DFT results

an isolated pair of neutral Hf and Tl atoms, lowest electronic state found, the interaction energy over the bare nuclei's repulsion by scalar-relativistic r2SCAN (remark: not checked against measurements) => screening function Φ(R = 0.45 Å) 0.0413, screening function Φ(R = 0.5 Å) 0.0322, screening function Φ(R = 0.6 Å) 0.0197, screening function Φ(R = 0.7 Å) 0.0127, screening function Φ(R = 0.8 Å) 0.00838, screening function Φ(R = 0.9 Å) 0.00564